non-crystalline InGaZnO₄ formed by cooling at 270 kelvin per picosecond, In atom (bonded to 6 O; 3.99 Å from the defect) at an O vacancy holding one H (charge +1; as H on metal; the missing O was bonded to 1 In, 1 Ga and 2 Zn; nearest metals Zn at 1.6 Å, In at 2.2 Å, Zn at 2.6 Å, Ga at 3.1 Å and In at 3.4 Å); r2SCAN meta-GGA (remark: such values missed their lab check, which had only other elements; a learned potential made the glass; includes a lasting rearrangement of the glass); ¹¹⁵In NQCC (C_Q) 235 MHz; EFG asymmetry parameter η 0.55